Calculated properties

CaLaCo2O6 (space group P21) / r2SCAN / mass density 6.13 g/cm³ / cohesive energy (E_coh) 5.51 eV atom⁻¹ / D(EF) 0.36 per eV per atom
KLaTi2O6 (space group I-42m) / r2SCAN+rVV10 / mass density 5.21 g/cm³ / ΔE vs. competing phases 42 meV/atom / cohesive energy (E_coh) 6.59 eV atom⁻¹
Li2YBO4 (space group I-42m) / r2SCAN / mass density 4.18 g/cm³ / ΔE vs. competing phases 83 meV/atom / cohesive energy (E_coh) 5.94 eV atom⁻¹
V2Ni3Be (space group P63/mmc) / r2SCAN / mass density 7.17 g/cm³ / ΔE vs. competing phases 61 meV/atom / cohesive energy (E_coh) 4.75 eV atom⁻¹ / D(EF) 0.79 per eV per atom
Ba2NiTcO6 (space group P63mc) / r2SCAN+U / mass density 6.46 g/cm³ / ΔE vs. competing phases 18 meV/atom
ThZrO4 (space group P4/mmm) / r2SCAN / mass density 8.37 g/cm³ / ΔE vs. competing phases 130 meV/atom / cohesive energy (E_coh) 7.67 eV atom⁻¹
Rb4PdC16Cl6 (space group Cm) / r2SCAN+rVV10 / mass density 2.88 g/cm³ / cohesive energy (E_coh) 5.89 eV atom⁻¹ / D(EF) 0.003 per eV per atom
PbThI6 (space group P-31c) / r2SCAN+rVV10 / mass density 5.62 g/cm³ / ΔE vs. competing phases 39 meV/atom / cohesive energy (E_coh) 3.38 eV atom⁻¹
SrCo2P2N (space group I4/mmm) / r2SCAN / mass density 5.83 g/cm³ / ΔE vs. competing phases 39 meV/atom / cohesive energy (E_coh) 4.63 eV atom⁻¹ / D(EF) 0.33 per eV per atom
SrNBr (space group C2/m) / r2SCAN / mass density 3.87 g/cm³ / cohesive energy (E_coh) 4.07 eV atom⁻¹ / D(EF) 0.212 per eV per atom
LuRh(BO3)2 (space group R-3) / r2SCAN+rVV10 / mass density 6.53 g/cm³ / ΔE vs. competing phases 32 meV/atom / cohesive energy (E_coh) 6.58 eV atom⁻¹
Eu2Pt2SiP (space group P-6m2) / PBE / mass density 9.72 g/cm³ / ΔE vs. competing phases 36 meV/atom / cohesive energy (E_coh) 4.93 eV atom⁻¹ / D(EF) 0.99 per eV per atom
PdRhO4 (space group Pmmm) / PBEsol / mass density 7.26 g/cm³ / D(EF) 0.77 per eV per atom
BaZn5 (space group Cmcm) / r2SCAN / mass density 6.54 g/cm³ / cohesive energy (E_coh) 1.83 eV atom⁻¹ / D(EF) 0.37 per eV per atom
CsNbO3 (space group P4mm) / r2SCAN / mass density 5.03 g/cm³ / ΔE vs. competing phases 54 meV/atom / cohesive energy (E_coh) 5.81 eV atom⁻¹
Mg4MnTe4S (space group I-4) / r2SCAN+rVV10 / mass density 3.79 g/cm³ / ΔE vs. competing phases 34 meV/atom / cohesive energy (E_coh) 3.42 eV atom⁻¹